Computed values

crystal & symmetry & system & theory & result \\
\hline
ordered Mg$_{0.8}$Zn$_{0.2}$O & R$\bar{3}$m, rhombohedral & -0.5% uniaxial strain along [0001] & GGA-PBEsol & E$_{strain}$ 0.264 meV per atom; uniaxial normal stress (compression negative) -1.553 GPa \\
ZrHf$_{2}$SSe$_{5}$ & P3m1, trigonal & +1.6% biaxial strain in the (0001) plane & DFT-LDA & E$_{strain}$ 5.132 meV per atom; average in-plane stress (σ$_{xx}$ + σ$_{yy}$)/2 (tensile > 0) 2.247 GPa \\